{"formula": "TlCuRh2Se4", "sg": "R3m", "xc": "hybrid DFT (HSE06)", "calculated band gap [eV]": 0.23}
{"formula": "alpha-B", "sg": "R-3m", "measured": "B (phase not stated): band gap = 1.5 eV (300 K)", "xc": "hybrid DFT (HSE06)", "calculated band gap [eV]": 2.10}
{"formula": "NbBrCl", "sg": "F-43m", "xc": "HSE06+D3", "calculated band gap [eV]": 2.43}
{"formula": "ThOsIrP2", "sg": "P4/nmm", "xc": "DFT (r2SCAN)", "calculated band gap [eV]": 0.00}
{"formula": "Na3BO3", "sg": "P21/c", "xc": "hybrid DFT (HSE06)", "calculated band gap [eV]": 5.27}
{"formula": "malayaite (CaSnSiO5)", "xc": "DFT (r2SCAN)", "calculated band gap [eV]": 4.25}
{"formula": "BaCu", "sg": "R-3m", "xc": "DFT (r2SCAN)", "calculated band gap [eV]": 0.00}
{"formula": "Na3TaO4", "sg": "C2/c", "xc": "hybrid DFT (HSE06)", "calculated band gap [eV]": 6.39}
{"formula": "KTeF5", "sg": "Pbcm", "xc": "hybrid DFT (HSE06)", "calculated band gap [eV]": 6.88}
{"formula": "NbTcO6", "sg": "R3", "xc": "hybrid DFT (HSE06)", "calculated band gap [eV]": 2.69}
{"formula": "CaScAg2", "sg": "Fm-3m", "xc": "DFT (PBE)", "calculated band gap [eV]": 0.00}
{"formula": "Na4CO4", "sg": "P-1", "xc": "hybrid DFT (HSE06)", "calculated band gap [eV]": 4.92}